Simulation summary

| Compound | System | Functional | Remark | ΔE_rxn (separated reactants → adsorbed products) [eV] |
|---|---|---|---|---|
| amorphous HfO2 with 6.7 OH per nm² | reaction Hf(NMe2)4 → HfC8H24N4(H)* (in which the surface's O-H bond parts, with what it took from the surface in brackets; Hf(NMe2)4 = tetrakis(dimethylamido)hafnium) at a full inhibitor layer of butanoic acid (bound by nPrCOOH + OH* → C4H7O2* + H2O; 5.0 per nm²), 1.19 nm² cell | rev-vdW-DF2//r²SCAN+rVV10 | not checked against measurements; a product has no bond to the surface, and might desorb; a surface atom is drawn up, over an unknown barrier; one patch of a glass that a learned potential made | 2.47 |